Calculated properties

1. rhombohedral AgBa2Sr in R3m, neutral hydrogen in an interstitial position (H_i), vs. pure elements, 28 atoms/cell: r2SCAN E_form -1.0 eV
2. trigonal CdPb2Se2Te in P-3m1, neutral cadmium on the lead site (Cd_Pb), vs. pure elements, 24 atoms/cell: LDA (remark: doubtful: it includes the strain energy of another functional's geometry) E_form 0.5 eV
3. In3Ga2Te5 in C2/m, neutral Te-on-In antisite (site 2 of 2), 30-atom cell, from the pure elements: PET-OMat-S (machine-learned potential) E_form 0.7 eV
4. trigonal CHfSZr in P-3m1, neutral carbon self-interstitial (C_i), vs. pure elements, 32 atoms/cell: HSE06 (remark: doubtful: it includes the strain energy of another functional's geometry) E_form 3.0 eV
5. Sc2InGaN4 in R3m, neutral In-on-Ga antisite, 32-atom cell, from the pure elements: r2SCAN E_form 0.7 eV
6. triclinic AsIn4Sb3 in P-1, neutral antimony on the arsenic site (Sb_As), vs. pure elements, 32 atoms/cell: SevenNet-l3i5 (machine-learned potential) (remark: doubtful) E_form 0.0 eV
7. Zn5S2SeTe2 in I-4m2, neutral Se interstitial, 30-atom cell, from the pure elements: PBEsol E_form 1.6 eV
8. rhombohedral Hg2SeTe in R3m, neutral tellurium on the selenium site (Te_Se) (site 2 of 2), vs. pure elements, 32 atoms/cell: PBEsol E_form 0.1 eV
9. rhombohedral MgPb3S4 in R-3m, neutral lead monovacancy (V_Pb) (site 2 of 2), vs. pure elements, 32 atoms/cell: HSE06 (remark: doubtful: it includes the strain energy of another functional's geometry) E_form 2.7 eV
10. orthorhombic Ge2SbZr5 in Fmmm, neutral zirconium self-interstitial (Zr_i), vs. pure elements, 32 atoms/cell: BEEF-vdW (remark: doubtful: it includes the strain energy of another functional's geometry) E_form 4.4 eV
11. monoclinic S3Se5Ta2W2 in Pm, neutral selenium self-interstitial (Se_i), vs. pure elements, 24 atoms/cell: MACE-MPA-0 (machine-learned potential) (remark: doubtful: it includes the strain energy of another functional's geometry) E_form 2.6 eV
12. YSc6InN8 in P4/mmm, neutral In-on-Sc antisite (site 2 of 3), 32-atom cell, from the pure elements: PBEsol E_form 4.7 eV
13. La2Cu6P3 in P31m, neutral La interstitial, 33-atom cell, from the pure elements: LDA (remark: doubtful: it includes the strain energy of another functional's geometry) E_form 2.8 eV
14. monoclinic BrCl2IMn2 in Cm, neutral iodine monovacancy (V_I), vs. pure elements, 24 atoms/cell: r2SCAN (remark: doubtful: it includes the strain energy of another functional's geometry) E_form 2.9 eV
15. Ba3ScNb2O9 in P-3m1, neutral Nb vacancy, 30-atom cell, from the pure elements: r2SCAN E_form 12.7 eV
16. monoclinic Mo2Ta5W5 in C2/m, neutral tantalum monovacancy (V_Ta) (next to 2 Mo, 6 Ta and 6 W), vs. pure elements, 36 atoms/cell: r²SCAN+D3(BJ)-ATM E_form 4.6 eV
17. monoclinic Al3MoTi4 in Cm, neutral titanium on the aluminum site (Ti_Al) (next to 3 Al, 2 Mo and 7 Ti), vs. pure elements, 32 atoms/cell: r²SCAN+D3(BJ)-ATM E_form 0.8 eV
18. Ti6FeGe2 in P-62m, neutral Ti vacancy (13-fold site), 27-atom cell, from the pure elements: HSE06 (remark: doubtful: it includes the strain energy of another functional's geometry) E_form 2.8 eV
19. hexagonal Rh3Ru4 in P6_3/m, neutral rhodium on the ruthenium site (Rh_Ru) (next to 5 Rh and 7 Ru), 28-atom cell, Ru-rich growth conditions: PBEsol E_form 0.1 eV
20. cubic Al16Ir7Ti6 in Fm-3m, neutral oxygen in an interstitial position (O_i), vs. pure elements, 29 atoms/cell: r2SCAN (remark: doubtful) E_form -5.0 eV
21. rhombohedral AlAu4Mg2Sc in R-3m, neutral scandium on the magnesium site (Sc_Mg), vs. pure elements, 32 atoms/cell: r2SCAN E_form -0.6 eV
22. Y3O in P6322, neutral Y vacancy, 24-atom cell, Y-rich: HSE06 (remark: doubtful: it includes the strain energy of another functional's geometry) E_form 1.8 eV
23. monoclinic Ga2In3N8Sc3 in C2/m, neutral indium monovacancy (V_In) (site 1 of 2), vs. pure elements, 48 atoms/cell: HSE06 (remark: doubtful: it includes the strain energy of another functional's geometry) E_form 5.3 eV
24. tetragonal Sb2TiV5 in P-4m2, neutral titanium on the vanadium site (Ti_V) (site 1 of 2), vs. pure elements, 32 atoms/cell: BLYP (remark: doubtful: it includes the strain energy of another functional's geometry) E_form 0.0 eV
25. Re2SeTe3 in P-1, neutral Re-on-Se antisite, 36-atom cell, from the pure elements: HSE06 (remark: doubtful: it includes the strain energy of another functional's geometry) E_form 5.5 eV
26. rhombohedral CuFe3Sb12 in R-3, neutral copper on the antimony site (Cu_Sb) (next to 1 Cu, 1 Fe and 2 Sb), vs. pure elements, 32 atoms/cell: PET-OMat-S (machine-learned potential) E_form 1.8 eV
27. orthorhombic AlAs2In3Sb2 in Fmm2, neutral arsenic on the aluminum site (As_Al), vs. pure elements, 32 atoms/cell: r2SCAN E_form 2.0 eV
28. tetragonal BiSb2Sc4 in I-42d, neutral scandium monovacancy (V_Sc), vs. pure elements, 28 atoms/cell: r2SCAN E_form 1.0 eV
29. orthorhombic FeGe4La2Ni in Amm2, neutral nickel on the iron site (Ni_Fe), vs. pure elements, 32 atoms/cell: MACE-MPA-0 (machine-learned potential) E_form -1.0 eV
30. Rb2Ti6O13 in C2/m, neutral O interstitial, 42-atom cell, from the pure elements: r2SCAN E_form 1.0 eV
31. monoclinic BaIn8Mg4 in C2/m, neutral indium self-interstitial (In_i), vs. pure elements, 26 atoms/cell: HSE06 (remark: doubtful: it includes the strain energy of another functional's geometry) E_form 1.8 eV
32. In5GaAs3Sb3 in Cm, neutral In vacancy (site 1 of 5), 36-atom cell, from the pure elements: HSE06 (remark: doubtful: it includes the strain energy of another functional's geometry) E_form 3.0 eV